bare rutile SnO2(110), ordered monolayer of the carboxylic acid C5H10O2 (R-COOH → RCOO* + H*, R = butyl, H* on a surface anion), 4.66 molecules per nm², 2 per cell by rev-vdW-DF2 (remark: this kind of calculation missed its lab check; sensitive to the slab's thickness; such changes were mostly too negative; not every molecule is bonded to the surface; protons moved, so the layer isn't quite the equation's product) => coating-induced vacuum level shift without band bending -2.12 eV
bare tetragonal SrTiO3(001), SrO-ended, ordered monolayer of the amine C8H19N (R-NH2 → RNH2*, R = octyl), areal density 4.95 nm⁻², 3-molecule supercell by optB88-vdW on rev-vdW-DF2 geometries (remark: this kind of calculation missed its lab check; such changes were mostly too negative) => coating-induced vacuum level shift without band bending -0.53 eV